Calculations on silver aluminum sulfide in P3m1 (+1.5% shear strain between [1-100] and [0001]) with PBEsol yield an elastic strain energy of 0.305 meV per atom and a shear stress component of 0.368 GPa.